Simulation summary

Q: What does DFT (PBEsol) give for W substituting for Mo in D019 MoCo3 [P63/mmc] (1 in 6)?
A: The substitutional energy is -0.1 eV.